Calculated properties

Task: estimate the r²SCAN result for Ba5Au6 (space group Cmmm).
Answer: formation energy from the elements -0.79 eV per atom

Q: What does r²SCAN+rVV10 give for CsRbIn$_{2}$Cl$_{4}$ (space group P2/m, #10)?
A: The formation energy from the elements is -1.59 eV per atom.

Task: estimate the r²SCAN+U+rVV10 result for KCoMnCl$_{6}$ (space group P1, #1).
Answer: formation energy from the elements -1.40 eV per atom

Q: What does r²SCAN give for Mg$_{2}$RhIr$_{2}$Zn$_{5}$ (space group P4/mbm, #127)?
A: The formation energy from the elements is -0.31 eV per atom.

Q: What does r²SCAN+rVV10 give for CaYAgTe$_{3}$ (space group Pnma, #62)?
A: The formation energy from the elements is -1.36 eV per atom.

Task: estimate the r²SCAN result for La$_{6}$Al$_{2}$Sn (space group Immm, #71).
Answer: formation energy from the elements -0.40 eV per atom

Task: estimate the r²SCAN result for Ca$_{3}$PdGa$_{3}$Sn$_{2}$ (space group P$\bar{6}$2m, #189).
Answer: formation energy from the elements -0.63 eV per atom

Task: estimate the r²SCAN result for Cr3Se2S2 (space group C2/m).
Answer: formation energy from the elements -0.91 eV per atom

Q: What does r²SCAN give for V$_{2}$W$_{2}$Cr (space group C2/m, #12)?
A: The formation energy from the elements is 0.00 eV per atom.

Q: What does r²SCAN give for Sr$_{2}$Zn$_{4}$InSi$_{3}$ (space group P$\bar{4}$m2, #115)?
A: The formation energy from the elements is -0.34 eV per atom.

Q: What does r²SCAN give for YPd4In8 (space group I4/mmm)?
A: The formation energy from the elements is -0.50 eV per atom.

Task: estimate the r²SCAN+rVV10 result for Ti2NbS6 (space group C2/m).
Answer: formation energy from the elements -1.39 eV per atom

Task: estimate the r²SCAN result for KTa(AsO$_{4}$)$_{2}$ (space group C2/m, #12).
Answer: formation energy from the elements -1.99 eV per atom

Task: estimate the r²SCAN+U result for Ag$_{6}$MgMo$_{10}$O$_{33}$ (space group P1, #1).
Answer: formation energy from the elements -1.65 eV per atom

Q: What does r²SCAN+rVV10 give for Nb$_{2}$Se$_{3}$ (space group P2$_{1}$/m, #11)?
A: The formation energy from the elements is -0.96 eV per atom.

Q: What does r²SCAN give for ScAu$_{4}$ZnAl$_{2}$ (space group R$\bar{3}$m, #166)?
A: The formation energy from the elements is -0.48 eV per atom.